Computed values

LDA predicts that SrTiO3 with the perovskite structure (single-domain (111) film, -1% epitaxial strain, P-1 phase, pseudocubic setting a ≤ b ≤ c, T = 0 K, fixed strain) (remark: the same calculation in r2SCAN+rVV10 missed its lab check; functionals disagree over twofold along one direction; functionals disagree on whether it's polar; the soft mode is very sensitive to the pseudopotentials; omits the quantum motion that keeps real SrTiO3 non-polar) has a smallest eigenvalue of the static dielectric tensor of 244, a second-largest eigenvalue of the total (electronic + ionic) dielectric tensor of 255 and a largest principal static dielectric constant of 408.